* F-43m NbRuSb(110) on Fm-3m HfO2(110): r2SCAN+rVV10 with HSE06 band edges valence band step from the substrate to the film 3.31 eV, conduction band step from the substrate to the film -1.13 eV